DFT results

| Formula | System | Functional | Ground-state Bader charge of As [e] | Defect-induced change in the Bader charge on arsenic [e] |
|---|---|---|---|---|
| ZB GaAs | calcium dopant on a gallium site (Ca_Ga), charge -1, atom: As with 3 Ga at 2.40 Å and 1 Ca at 2.73 Å, 2.7 Å from the defect | r2SCAN meta-GGA | -0.91 | -0.24 |